Computed values

Ba2YSe3 [C2/m, No. 12]
functional: r2SCAN+rVV10
root-mean-square displacement of selenium atoms along a at 298 K: 0.098 Å
root mean square displacement (RMSD) of Se along the crystallographic b axis at 298 K: 0.098 Å
rms displacement of Se along c at 298 K: 0.096 Å